Calculated properties

Within diffusion Monte Carlo on cohesion (with LDA's fixed nodes), cubic distrontium silicide is found to have a DMC cohesive energy of 3.02 eV atom⁻¹.

InSnSiSb [R3m] was studied in r2SCAN+rVV10, where its formation energy equals 0.04 eV atom⁻¹.

a (221)-oriented Li6SbH2I surface [Fm-3m] was studied in r2SCAN+rVV10, where its specific surface energy equals 0.50 J m-2.

Within r2SCAN, Ti5Ge [C2/m] (remark: the magnetic order is undecided) is found to have a net magnetic moment μ of 0.00 μ_B/atom.

Within r2SCAN+rVV10, a (111)-oriented CsVN2 surface [Fd-3m] is found to have a specific surface energy of 1.31 J m-2.

Within r2SCAN, Zr2WN4 [P2_1/m] is found to have a crystallographic density Dx of 8.01 g cm⁻³, a crystal binding energy relative to isolated atoms of 6.79 eV atom⁻¹ and a DOS at EF of 0.10 per eV per atom.

Within r2SCAN, Mn2GaSi [P2_1] is found to have a maximum magnetic moment on an individual atom of 2.95 μB, a net magnetization of 0.00 T, an absolute spin polarisation at the Fermi level of 0.00 % and an energy of the lowest non-ferromagnetic order relative to the ferromagnetic state of -6 meV per magnetic atom.

CoZn2Si [P2_1] was studied in r2SCAN, where its crystallographic density Dx equals 7.36 g cm⁻³, its E_compound − E_competing phases equals 40 meV per atom and its DOS at EF equals 0.20 per eV per atom.

Within the learned potential PET-MAD, at its own relaxed structure and not DFT's, Ir2B [Pmmn] is found to have a volume after relaxation with a machine learning potential of 12.01 A^3/atom, a MLIP formation energy (MLIP-relaxed structures) of -0.089 eV atom⁻¹ and a ML-potential decomposition energy (negative if stable, all structures relaxed with the same potential) of 148 meV per atom.

Within rev-vdW-DF2, Cs2Sn2Se3 [P213] is found to have a computed energy band gap of 1.66 eV.

Ca3C3Se [P-6m2] was studied in diffusion Monte Carlo on cohesion (with LDA's fixed nodes), where its DMC cohesive energy equals 5.14 eV atom⁻¹.

Within r2SCAN+U+rVV10, CuAl2O4 [P42/mcm] is found to have a maximum magnetic moment on an individual atom of 0.70 μB, a net magnetization of 0.00 T and an energy of the lowest non-ferromagnetic order relative to the ferromagnetic state of -11 meV per magnetic atom.